DFT results

K$_2$HfH$_2$F$_4$ (Amm2) by HSE06 -> electron effective mass m* 0.92 m0
W$_3$Mo$_2$S$_5$Se$_5$ (Cm) by r²SCAN+D3(BJ) (remark: doubtful) -> electron effective mass m* 0.63 m0
Sn$_2$SSe$_3$ (Pmn2$_1$) by MGGAC (remark: doubtful) -> electron effective mass m* 0.39 m0
Sr$_3$CaGe$_2$O$_8$ (Amm2) by r²SCAN -> electron effective mass m* 0.42 m0
K$_2$Li$_4$LuScSb$_4$ (C2/m) by PBEsol (remark: doubtful) -> electron effective mass m* 0.77 m0
SrPb$_2$O$_2$Cl$_2$ (C2/m), nanosheet, 3-layer by LDA -> electron effective mass m* 0.53 m0
Te$_2$As$_2$S (R-3m) by HSE12s -> electron effective mass m* 0.11 m0
Cs$_2$PdH$_2$ (Pnnm) by mTASK -> electron effective mass m* 0.86 m0
SrSiVBiO8 (P3) by PBEsol -> electron effective mass m* 0.65 m0
BeTlCl$_3$ (C2/m) by r²SCAN -> electron effective mass m* 0.55 m0
ZrSnS$_4$ (C2/m), nanosheet, 2-layer by r²SCAN+D3(BJ) -> electron effective mass m* 0.73 m0
BaPb$_5$HfO$_8$ (Immm) by r²SCAN -> electron effective mass m* 0.25 m0
Au8SiGeO8 (P-4) by r²SCAN -> electron effective mass m* 0.79 m0
K$_2$SCl$_6$ (Fm-3m) by r²SCAN -> electron effective mass m* 0.50 m0
AlMg$_2$SbO$_6$ (R3) by PBEsol -> electron effective mass m* 0.39 m0
Cu2HfSe3 (P21/m), sheet, 2 layers by vdW-DF-C09 -> electron effective mass m* 0.32 m0
W3Se5S (Cm) by rev-vdW-DF2 (remark: doubtful) -> electron effective mass m* 0.66 m0
Ba$_2$SrCaO$_4$ (P4/mmm) by rSCAN -> electron effective mass m* 0.53 m0
InGaF6 (R-3) by r²SCAN -> electron effective mass m* 0.51 m0
SrCa$_2$V$_2$O$_8$ (C2/m) by PBEsol -> electron effective mass m* 1.99 m0
LiSrMgSiN3 (C2/m) by r²SCAN (remark: doubtful) -> electron effective mass m* 0.42 m0
Mg2Zn2Te3Se (Pm) by r²SCAN -> electron effective mass m* 0.18 m0
RbLiZnO$_2$ (C2/m) by r²SCAN+D4 -> electron effective mass m* 0.36 m0
SrAg$_2$GeS$_4$ (I222) by r²SCAN -> electron effective mass m* 0.26 m0